Simulation summary

a free-standing (101) film of 8 cation layers cut from polar orthorhombic (Pca21) Hf0.5Zr0.5O2, polar axis c, Hf and Zr in alternate planes, with 3 H2O taken up on each face per 37 Å² cell by r²SCAN+rVV10 (remark: this method missed its lab check; includes the effect of the field from its faces' net charge; it may have no barrier to the lower form; only metastable) -> reaction energy per H2O taken up by the bare film (negative if exothermic) -1.609 eV
free-standing (001) slab of polar orthorhombic (Pca21) HfO2 with 4 cation layers, bulk polarization along c, 1×2 supercell, transfer of 1 O²⁻ per 52 Å² cell to the positive termination from the negative one, polarity assigned as cleaved by LDA on r²SCAN+rVV10 geometries (remark: not checked against measurements; the film left that phase as it relaxed, and what it became depends on the search; rough, as the bare film leaves this phase) -> (E − E_bare)/N for N charge pairs placed on the film's surfaces -0.705 eV